Calculated properties

Compound, Space group, Case, Theory, Remark, Result
ordered ZnSe0.125Te0.875, P3m1, -2% isotropic strain within the (10-10) plane, PET-OMAD-S (machine-learned potential), -, lowest zone-center optical phonon frequency (negative if imaginary) 19.71 1/cm
ordered TaW0.5Mo0.5, F-43m, -, r2SCAN meta-GGA, -, bulk modulus K 249 GPa
YCd2AsO6, R3, -, SevenNet-0 (machine-learned potential), -, elastic constant C44 67.91 GPa; Voigt-Reuss-Hill Poisson ratio ν_VRH 0.307; v_L (polycrystal) 5.894 km s⁻¹; transverse acoustic velocity v_T in polycrystalline form 3.108 km s⁻¹; Debye temperature derived from elastic moduli 444.4 K
MgCd2HgS4, I-42m, +1% isotropic strain within the (001) plane, r2SCAN meta-GGA, without LO-TO splitting, maximum zone-center phonon frequency (no LO-TO splitting) 338 1/cm
Hg3NI3, Pm, -, r2SCAN+rVV10, -, atomic volume 30.5 Å3/atom
W2GaP, P4mm, with the lattice vectors of W2SiP, SOGGA11, -, lowest zone-center optical phonon frequency (negative if imaginary) 121.9 1/cm
SrCa3Pb2Sn2O12, P1, -, DFT (PBEsol), -, "ω_max(Γ) of the simulation cell 636.5 1/cm; E_mix (ref. Sr2PbSnO6 and Ca2PbSnO6, both P21/c) 5.301 meV atom⁻¹"
ZnRuGa, Pmmm, on the lattice of MgRuGa, LAK, -, theoretical band gap E_g 0.00 eV
CaRuCu2, R3m, -, PET-OMat-S (machine-learned potential), -, bulk modulus K 62 GPa
Hg7STe6, R-3m, -, optB88-vdW, doubtful: it includes the strain energy of another functional's geometry, formation energy from the elements -0.14 eV per atom
Ru2Cu3, I4/mmm, -, r2SCAN meta-GGA, -, atomic volume 12.5 Å3/atom
In2AlBAs4, Amm2, +0.75% isotropic strain within the (001) plane, N12, -, strain energy E_s 0.748 meV atom⁻¹; mean in-plane stress (negative in compression) 0.776 GPa